Calculated properties

a (001)-oriented Bi3Te2Se2 surface (space group C2/m, monoclinic) (14.8 Å thin film) was studied in GGA-PBEsol, where its density of states within about 0.2 eV of the Fermi level equals 0.433 states/eV per atom.
A neutral Zr-on-Hf antisite (13-fold site) in Hf3ZrRh2 (space group P4/mmm) (24-atom cell) was studied in HSE, where its density of states within about 0.4 eV of the Fermi level equals 0.632 states/eV per atom.
Y substituting for Sc in ScSH (space group P-6m2) (1 in 8) was studied in r²SCAN, where its lattice constant a equals 3.533 Å, its lattice constant c equals 3.557 Å, its mean distance from the doped site to its 3 nearest neighbours equals 2.132 Å and its change in volume per atom equals 2.838 %.
The (001) surface of NaRhF6 (space group Fm-3m) (12.5 Å film) was studied in PBEsol+DMFT, where its largest lasting moment of a d shell in the paramagnet equals 1.691 μB and its largest instantaneous moment of a d shell equals 2.044 μB.
Within r2SCAN+SOC, Pd2Sc2Ge3 (space group Cmcm, orthorhombic) is found to have a density of states within about 0.4 eV of the Fermi level of 0.432 states/eV per atom.
Within TPSS, a (100)-oriented SrGeV2O8 surface (space group C2/m, monoclinic) (12.6 Å thin film) is found to have a theoretical band gap of 1.4 eV.
Within WC, a (110)-oriented CuNi2W surface (space group P4/mmm, tetragonal) (7.5 Å thin film) (remark: doubtful: it includes the strain energy of another functional's geometry) is found to have a surface energy of 2.7 J/m2.
A two-dimensional structure of ScSbSe3 (space group R3m, rhombohedral) (1 layer thick) was studied in PET-OMAD-S+D3(BJ) (machine-learned potential), where its cleavage energy equals 0.7 J/m2.
Within r²SCAN, ZrNi2Sn (space group Fm-3m) is found to have a formation energy of -0.5 eV/atom.
Neutral bromine on the antimony site in La5Sb3Br (space group P63/mcm, hexagonal) (supercell of 36 atoms) was studied in HSE, where its density of states within about 0.4 eV of the Fermi level equals 0.567 states/eV per atom.
a (100)-oriented Al11Cu surface (space group C2/m, monoclinic) (7.2 Å thin film) was studied in r²SCAN, where its mean distance to the nearest neighbour equals 2.675 Å, its distance between the film's outermost nuclei equals 4.848 Å and its shortest distance between two atoms equals 2.600 Å.
Within optB88-vdW, a sheet of NiPSe3 (space group R-3) (1 layer) (remark: not the ground state) is found to have a work function of 5.0 eV.
CuNb2Ti (space group P4mm, tetragonal) was studied in PET-MAD-S 1.6 (machine-learned potential), where its bulk modulus equals 133 GPa.
Within r2SCAN+SOC, Ga substituting for Ge in Mg2AgGeTe4 (space group I-42m) (1 in 5) (remark: doubtful: it includes the strain energy of another functional's geometry) is found to have a substitution energy of -1.5 eV.
Indium replacing cadmium (next to 1 S, 1 Se and 2 Te) in Cd4SSe2Te (space group Pma2, orthorhombic) (substitution level 1/16) was studied in PET-OMAD-S (machine-learned potential), where its substitution energy equals 0.3 eV.
Aluminum replacing boron in Pt2Rh4Sc2B (space group I4/mmm, tetragonal) (substitution level 1/4) was studied in r2SCAN+rVV10, where its substitution energy equals 2.3 eV.
Within LDA, a neutral Mg vacancy (next to 4 Ga and 8 Mg) in Mg2Ga (space group R32) (24-atom cell) is found to have a density of states within about 0.4 eV of the Fermi level of 0.363 states/eV per atom.
Lithium replacing nickel in Al2Cu2Ni (space group R-3m, rhombohedral) (substitution level 1/7) was studied in r²SCAN, where its substitution energy equals -0.3 eV.
RhKCsF6 (space group P3m1, trigonal) was studied in GGA-PBEsol, where its net magnetic moment equals 0.1 μB/atom.
Within r²SCAN, the (001) surface of MgSc3In (space group Cmcm) (7.0 Å film) is found to have a work function of 3.6 eV.
ZnRu5NiHf (space group Amm2, orthorhombic) was studied in GGA-PBEsol, where its bulk modulus equals 242 GPa.
Within GGA-PBEsol, a (110)-oriented beta-ZrBaF6 surface (15.8 Å thin film) is found to have an electron affinity of 2.1 eV.
Within MN15, CaCu2SiTe4 (space group Fmm2, orthorhombic) is found to have a theoretical band gap of 3.2 eV.
Zn2SiO4 (space group I-42m, tetragonal) was studied in MACE-MPA-0 (machine-learned potential) (remark: without LO-TO splitting), where its highest zone-center phonon frequency equals 855 cm-1.
Within GGA-PBEsol, a (110) surface slab of In2Te (about 12 Å thick, with gold in place of the outermost indium) is found to have a work function of 4.3 eV.
Within r²SCAN, a (11-20)-oriented NiAgS2 surface (space group P63/mmc, hexagonal) (5.0 Å thin film) is found to have a work function of 5.3 eV.
Within r²SCAN, cobalt replacing aluminum in AlAgO2 (space group P63/mmc, hexagonal) (substitution level 1/8) is found to have a substitution energy of 4.7 eV.
Zn substituting for Li in K2LiSb (space group Cmcm) (1 in 8) was studied in GGA-PBEsol (remark: doubtful), where its substitution energy equals 1.0 eV.
L12 GaFe3 (space group Pm-3m, cubic) was studied in LDA (VWN), where its net magnetic moment equals 1.7 μB/atom.
A neutral oxygen vacancy (site 4 of 4) in TiSi3O8 (space group Pmmm, orthorhombic) (36-atom simulation cell, with respect to the elemental phases) was studied in HSE (remark: doubtful: it includes the strain energy of another functional's geometry), where its formation energy equals 5.2 eV.
Within HISS+SOC, a (10-10)-oriented RhKSe2 surface (space group P-3m1, trigonal) (9.9 Å thin film) is found to have an ionization energy of 4.9 eV.
Within GGA-PBEsol, AgTaSeS2 (space group Cmcm) is found to have a volume of 19 Å³/atom.